LDA on r²SCAN+rVV10 geometries gives the 180° domain wall on (010) in polar orthorhombic (Pca21) HfO2 (with the tetragonal pattern kept and the polar layers shifted by half a cell, at -3% biaxial strain across the polar axis) (remark: not checked against measurements) a wall energy of 446.6 mJ/m² and a barrier for the whole wall to move one step (with oxygen staying in its cation tetrahedron) of 86.5 mJ/m².